[PBE0-D3(BJ)] gas-phase reaction InCl2(NHEt) → InCl2(NH2) + C2H4 (remark: not checked against measurements): reaction enthalpy at 298 K = 79.5 kJ/mol, reaction entropy at 298 K and 1 bar = 157 J/(mol K)
[r2SCAN+rVV10//PBE0-D3(BJ)] gas-phase reaction HfCp2Cl2 → HfCp2Cl + Cl (remark: not checked against measurements): reaction enthalpy at 298 K = 447.7 kJ/mol
[RPBE//PBE0-D3(BJ)] gas-phase reaction AlH2(iPr-amd) → AlH2 + iPr-amd, iPr-amd: N,N'-diisopropylacetamidinate (remark: not checked against measurements): reaction enthalpy at 298 K = 433.4 kJ/mol
[PBE0-D3(BJ)//ωB97X-D3(BJ)] bimolecular gas-phase exchange HfCl4 + Al(C2H5)3 → Hf(C2H5)Cl3 + Al(C2H5)2Cl (remark: not checked against measurements): reaction enthalpy at 298 K = 6.8 kJ/mol